Computed values

compound & system & method & remark & result \\
\hline
the aqueous cleavage of the Si-Si bond of Si(SiH3)2(OH)-SiH3 (a cluster model of silicon) by F⁻ with NH4⁺ & 3 further explicit waters, etchant at 1 mol/L, its parts already together, associative path & ωB97M-V/SMD//B3LYP-D4 & this method missed its lab check & gas-phase electronic part of the Gibbs energy barrier at 25 °C -5.9 kJ/mol; continuum solvation part of the Gibbs energy barrier at 25 °C 13.6 kJ/mol; zero-point part of the Gibbs energy barrier at 25 °C 2.7 kJ/mol; thermal enthalpy part of the Gibbs energy barrier at 25 °C 1.4 kJ/mol; entropic (-TΔS) part of the Gibbs energy barrier at 25 °C 52.0 kJ/mol \\
gas-phase reaction RuCpH(CO)2 → RuCpH(CO) + CO & - & r2SCAN-D4//PBE0-D3(BJ) & this method missed its lab check & bond dissociation enthalpy at 298 K 269.1 kJ/mol \\
Si(001)-2x1:H & reaction SnCl4(g) + H* → SnCl3* + HCl(g) (exchange with a surface group; the two bonds swap partners) at a surface Si atom, 2.36 nm² surface cell & transition-state theory on rev-vdW-DF2//r2SCAN+rVV10 & not checked against measurements; a higher saddle may lie on the way; other bonds change too & log10 of the rate of crossing the barrier in s⁻¹ (from the gas at 1 Torr, per free site, 400 °C) -2.4; log10 of the rate of crossing the barrier in s⁻¹ (from the gas at 1 Torr, per free site, 600 °C) -1.3; log10 of the rate of crossing the barrier in s⁻¹ (from the gas at 1 Torr, per free site, 800 °C) -0.6; log10 of the rate of crossing the barrier in s⁻¹ (from the gas at 1 Torr, per free site, 1000 °C) -0.1; log10 of the rate constant of crossing the barrier in s⁻¹ (from the adsorbed state, 400 °C) 6.5; log10 of the rate constant of crossing the barrier in s⁻¹ (from the adsorbed state, 600 °C) 8.0 \\
bare Ir(111) & reaction SiMe3(NMe2) → SiMe3* + NMe2* (SiMe3(NMe2) = (dimethylamino)trimethylsilane), 1.02 nm² cell, gas at 10 Pa & transition-state theory on optB88-vdW//r2SCAN+rVV10 & r2SCAN+rVV10 missed its lab check on sticking probabilities; a structure isn't fully relaxed; with estimated vibrations & log10 of the rate constant of the reaction from the adsorbed state in s⁻¹ (250 °C) 1.3 \\